Simulation summary

Ti5Co4Al (#123); GGA-PBEsol; lattice constant a 2.874 Å; lattice constant c 16.13 Å; D_calc 6.260 g/cm3; mean nearest-neighbour (NN) spacing 2.558 Å; minimum distance from Al to its nearest neighbors 2.851 Å; d_max from Al to its first coordination shell 2.874 Å